First-principles data

Crystal; Case; Method; Remark; Segregation energy from the fifth atomic layer to the top atomic layer (negative if favourable) [eV]; Segregation energy from the fifth atomic layer to the third atomic layer (negative if favourable) [eV]; Segregation energy from the fifth atomic layer to the fourth atomic layer (negative if favourable) [eV]; Segregation energy from the fifth atomic layer to the top atomic layer, with that site's H gone to the gas as ½ H2 (negative if favourable) [eV]
H-covered diamond (110) surface; neutral Al atom on C's site, surface supercell of 1.07 nm²; r²SCAN+rVV10; this method missed its lab check; -3.58; -0.37; -0.07; -2.79